| Crystal | Space group | Case | Functional | Result | experimental value |
|---|---|---|---|---|---|
| rhombohedral cesium potassium neptunium oxide (Cs2KNp3O12) | R-3m, rhombohedral | - | r²SCAN shifted to the HSE06 gap+SOC | n∞ 2.05; electronic contribution to the dielectric constant 4.22; optical constant n at 589 nm 2.20; optical birefringence (λ → ∞) 0.141; optical birefringence at 589 nm 0.276; optical absorption edge at 1 μm⁻¹ (direct transitions only) 2.58 eV | - |
| orthorhombic gold indium tin antimonide (Au4In2SnSb) | Fmmm, orthorhombic | - | r2SCAN | bulk resistivity times mean free path along the axis where the product is largest 10.8 ×10⁻¹⁶ Ω m² | - |
| rhombohedral PbCs4Br6 | - | - | r²SCAN+rVV10 | mean energy of the filled bromine 4p states measured from the valence band edge -1.20 eV | - |
| rock-salt TlBr | Fm-3m, cubic | - | r²SCAN+rVV10 | electron effective mass mn* (density of states) 0.80 m_0; 300 K effective density of conduction-band states NC 1.8e+19 cm⁻³; energy of the next conduction band above the lowest one 2.09 eV; valence-band hole effective mass 0.42 m_0; mh* (DOS) 1.0 m_0; 300 K effective density of valence-band states NV 2.6e+19 cm⁻³ | TlBr (cubic, Pm-3m): hole mass = 0.7 m_e (polaron) |
| tetragonal yttrium molybdenum oxide (Y2MoO6) | P4_2/mnm, tetragonal | - | r2SCAN | r2SCAN band gap without spin-orbit coupling 2.31 eV | - |
| triclinic C10H8Cl2N2O3S2Sb2 | P-1, triclinic | Sb-121 Moessbauer spectrometry | r²SCAN+rVV10 | site-averaged isomer shift δIS (rel. to InSb) -4.72 mm/s | - |
| orthorhombic SrAg intermetallic | Pnma, orthorhombic | - | r2SCAN | elastic stiffness constant C11 43.3 GPa; elastic stiffness constant C12 25.4 GPa; elastic stiffness constant C13 19.3 GPa; elastic stiffness constant C22 51.0 GPa; elastic stiffness constant C23 23.9 GPa; elastic stiffness constant C33 44.7 GPa | - |
| orthorhombic CuP4N7 | Pmn2_1, orthorhombic | - | r2SCAN | minimum P–N interatomic distance 1.56 angstrom; minimum Cu–N interatomic distance 1.96 angstrom | - |
| monoclinic NiRh2Sn6 intermetallic | P2_1/c, monoclinic | - | r2SCAN | formation energy per atom -0.21 eV atom⁻¹ | - |
| orthorhombic strontium vanadium oxide (SrV10O15) | Cmce, orthorhombic | - | r²SCAN+U | elastic stiffness constant C11 278 GPa; elastic stiffness constant C12 114 GPa; elastic stiffness constant C13 128 GPa; elastic stiffness constant C22 259 GPa; elastic stiffness constant C23 130 GPa; elastic stiffness constant C33 269 GPa | - |
| tetragonal Sr5Sb3F | I4/mcm, tetragonal | - | r²SCAN+rVV10 | basal-plane hole effective mass 0.33 m_0; mh* along c 1.8 m_0 | - |
| orthorhombic ordered ZrGa1.5Al1.5 | Pmmm, orthorhombic | - | r2SCAN | number of electrons in occupied 4d states per Zr atom 3.4; centroid of the occupied Zr 4d PDOS (EF = 0) -2.89 eV; number of electrons in occupied 4s states per Ga atom 1.0; centroid of the occupied Ga 4s PDOS (EF = 0) -7.13 eV; number of electrons in occupied 4p states per Ga atom 2.1; centroid of the occupied Ga 4p PDOS (EF = 0) -4.07 eV | - |